Calculated properties

DFT (LDA) run on orthorhombic Pb2ZrSnO6 (space group Amm2) finished: hole mass (harmonic mean over directions) = 0.640 m_e